Calculations on an isolated Ag atom dissolved in bond-switching-generated amorphous SiO2 of standard density (mean over cells' lowest sites) with PBEsol on r2SCAN geometries (remark: not checked against measurements; the glass is a bond-switching model) yield a trap level E_t − E_v (+1/0) of 3.81 eV and a trap level E_t − E_v (0/-1) of 3.93 eV.
With HISS, we obtain for the hydrogen-gallium pair (H_i–Ga_Al) in alpha-Al2O3 (R-3c) (net spin 1 μB at charge -2 and 0 μB at charge -3, in a metastable form at charge -2) (remark: it has rearranged away from the named sites; the pair isn't bound at some charges; this method missed its lab check) a trap level E_t − E_v (-2/-3) of 7.94 eV and a trap depth E_c − E_t (-2/-3) of 1.51 eV.
With HISS, we obtain for substitutional nitrogen on the oxygen site in HfZrO4 (Pc) (on the O site with 2 Hf + 1 Zr neighbours at a mean 2.11 Å, net spin 1 μB at charge +2 and 0 μB at charge +1, in a metastable form at charge +2) (remark: this method missed its lab check) a trap level E_t − E_v (+2/+1) of 2.19 eV and a trap depth E_c − E_t (+2/+1) of 4.30 eV.
Calculations on B on Si's site next to Si on Hf's site in HfSiO4 (I41/amd) (in its lowest form at each charge) with DD-r2SCAN (remark: not checked against measurements) yield a trap level E_t − E_v (-1/-2) of 6.72 eV, a pressure coefficient of the (-1/-2) charge transition level with respect to the valence band edge of 73 meV/GPa and a pressure coefficient of E_C − ε(-1/-2) of -48 meV/GPa.
With r2SCAN with HSE06 band edges + a hydrogenic model with r2SCAN's band mass, we obtain for substitutional erbium on the strontium site in Aurivillius-phase SrBi2Ta2O9 (Cmc2_1) (remark: the host's gap is unsure; this method missed its lab check; 4f levels left out) a trap level E_t − E_v (+1/0) of 3.77 eV and a trap depth E_c − E_t (+1/0) of 0.00 eV.
With HSE06, we obtain for the gallium-cadmium pair (Ga_i–Cd_Ga) in hexagonal GaN (in its lowest form at each charge) (remark: not checked against measurements) a trap level E_t − E_v (+2/0) of 2.75 eV, a pressure coefficient of the (+2/0) charge transition level with respect to the valence band edge of 14 meV/GPa and a pressure coefficient of E_C − ε(+2/0) of 24 meV/GPa.
With r2SCAN with HSE06 band edges + a hydrogenic model with r2SCAN's band mass, we obtain for sodium in an interstitial position in Ga7AlAs8 (F-43m) (an ordered alloy) (remark: a lower state may be missing; spin-orbit coupling matters here, and is left out) a trap level E_t − E_v (+1/0) of 1.48 eV and a trap depth E_c − E_t (+1/0) of 0.01 eV.
Calculations on the tungsten-carbon pair (W_Hf–C_O) in m-HfO2 (in its lowest form at each charge) with r²SCAN (remark: its two charges lie on unlike sites or axes; not checked against measurements) yield a trap level E_t − E_v (-1/-2) of 4.25 eV, a pressure coefficient of the (-1/-2) charge transition level with respect to the valence band edge of 16 meV/GPa and a pressure coefficient of E_C − ε(-1/-2) of -11 meV/GPa.
Calculations on the silicon-magnesium pair (Si_N–Mg_Si) in β-Si3N4 (on the N site with 3 Si neighbours at a mean 1.73 Å, net spin 1 μB at charge 0 and 0 μB at charge -1, in a metastable form at charge -1) with HISS (remark: this method missed its lab check) yield a trap level E_t − E_v (0/-1) of 4.43 eV and a trap depth E_c − E_t (0/-1) of 2.19 eV.
With DD-RSH-CAM, we obtain for substitutional calcium on the yttrium site in cubic Y2O3 (on the 8a site with 6 O neighbours at a mean 2.28 Å) (remark: the host's gap may be too wide; this method missed its lab check) a trap level E_t − E_v (+1/-1) of 1.91 eV and a trap depth E_c − E_t (+1/-1) of 5.17 eV.
Calculations on substitutional yttrium on the magnesium site in MgZnO2 (Pmc2_1) (an ordered alloy) with DD-RSH-CAM + a hydrogenic model with r2SCAN's band mass (remark: the host's gap may be too wide; this method missed its lab check) yield a trap level E_t − E_v (+1/0) of 5.65 eV and a trap depth E_c − E_t (+1/0) of 0.08 eV.
Calculations on a carbon vacancy defect neighboring substitutional vanadium on the silicon site in 4H-SiC (on the hexagonal site of C and the hexagonal site of Si, net spin 1 μB at charge +2 and 2 μB at charge +1, in a metastable form at charge +2) with DD-r2SCAN yield a trap level E_t − E_v (+2/+1) of 0.20 eV and a trap depth E_c − E_t (+2/+1) of 3.30 eV.
With rev-vdW-DF2, we obtain for La_Mo defect in a free-standing 2H-MoTe2 monolayer (remark: such values missed their lab check) a trap level E_t − E_v (-1/-2) of 1.10 eV, a trap depth E_c − E_t (-1/-2) of 0.01 eV and a vacuum-aligned ε(-1/-2) of -3.98 eV.
With DD-RSH-CAM, we obtain for substitutional niobium on the calcium site in cubic CaF2 (remark: less sure for a partly filled d or f shell; the host's gap may be too wide) a trap level E_t − E_v (+3/+2) of 5.89 eV, a trap depth E_c − E_t (+3/+2) of 7.45 eV, a trap level E_t − E_v (+2/+1) of 7.36 eV, a trap depth E_c − E_t (+2/+1) of 5.98 eV, a trap level E_t − E_v (+1/0) of 10.99 eV and a trap depth E_c − E_t (+1/0) of 2.36 eV.
Calculations on substitutional copper on the cerium site in ceria (CeO2) with r2SCAN with HSE06 band edges (remark: less sure for a partly filled d or f shell; r2SCAN misplaces the host's 4f levels; the host's gap may be too narrow; this method missed its lab check) yield a trap level E_t − E_v (+2/-1) of 1.33 eV and a trap depth E_c − E_t (+2/-1) of 2.29 eV.
With G0W0 from r2SCAN + r2SCAN relaxation energies, we obtain for substitutional gold on the aluminum site in Ga3AlP4 (P-43m) (an ordered alloy) (remark: spin-orbit coupling matters here, and is left out; less sure for a partly filled d or f shell; not converged with the cell's size; not checked against measurements) a trap level E_t − E_v (-1/-2) of 1.27 eV.